Calculated properties

At the r2SCAN+D3(BJ) level, cubic Ag$_3$Cu (Pm-3m) (remark: doubtful) shows a mean Fermi velocity of 10.47 10⁵ m/s.

At the r2SCAN+SOC level, rhombohedral BaAu$_3$ (R-3m) (remark: doubtful) shows a mean Fermi velocity of 7.362 10⁵ m/s.